First-principles data

Task: estimate the r2SCAN result for monoclinic K2C2O4·H2O (C2/c).
Answer: isochoric specific heat at 298 K 0.906 J/(g K)